At the DFT-HSE06 level, the (001) surface of ScCo4Sn2Ge4 in I-42m (4.1 Å film) shows a density of states within about 0.2 eV of the Fermi energy of 0.465 states/eV per atom. At the DFT (LDA) level, a sheet of Hf3TiS2Se6 in C2/m (2 layers) shows an electron affinity of 5.5 eV. According to optPBE-vdW, the point defect Cd_Cu in monoclinic CuHgF₅ in No. 12 (1/4 substitution) has a total magnetic moment per cell of 1.041 μ_B and a largest single-site spin moment (m_max) of 0.445 μ_B. At the DFT-r2SCAN level, a (100)-oriented tetragonal FeCoPtNi surface in No. 119 (d_slab = 3.7 Å) shows a work function Φ of 4.6 eV. According to SG4, a (110)-oriented tetragonal Hf₂TaAu surface in No. 123 (d_slab = 4.7 Å) has a density of states within about 0.2 eV of the Fermi energy of 1.243 states/eV per atom. At the DFT-PBEsol level, the point defect V_Ti⁰ (site 3 of 3) in tetragonal Ti₅Co₄Pd in No. 123 (supercell of 40 atoms) shows a mean outward displacement of first-shell atoms from the defect site of -0.045 Å and a maximum host-atom displacement of 0.170 Å. At the r2SCAN+D3(BJ)-ATM level, a (001)-oriented monoclinic RbSbO₂ surface in No. 15 (d_slab = 9.3 Å) shows a surface energy of 0.4 J m-2. According to DFT-r2SCAN, the point defect Rh_Mn⁰ in tetragonal Hf₂MnRh in No. 123 (32-site supercell, all Δμ = 0 relative to the elemental phases) has an energy of formation of -1.3 eV. According to BEEF-vdW, the (100) surface of LaNbMnGe2 in I-4m2 (8.1 Å film) (remark: doubtful: it includes the strain energy of another functional's geometry) has a surface energy of 1.6 J m-2. At the DFT (LDA) level, monoclinic Y₄CNS₂ in No. 10 shows a density of states within about 0.4 eV of the Fermi energy of 0.231 states/eV per atom. According to DFT-HSE06, a (010)-oriented orthorhombic V₃W₃Mo₂ surface in No. 71 (d_slab = 6.5 Å) has a calculated bandgap of 0.0 eV. According to DFT (LDA), the point defect V_Se⁰ (site 6 of 6) in trigonal Sn₃GeS₂Se₆ in No. 156 (36-site supercell, all Δμ = 0 relative to the elemental phases) (remark: doubtful: it includes the strain energy of another functional's geometry) has an energy of formation of 0.3 eV.